{"formula": "tetragonal Ta2AgAl5", "sg": "P4/mmm", "case": "Pt-for-Ag substitution, 1/4 substitution", "xc": "r²SCAN", "energy of substitution [eV]": -2.33}
{"formula": "tetragonal Ti3WCu4", "sg": "I4mm", "xc": "PBE", "formation energy per atom [eV per atom]": -0.02}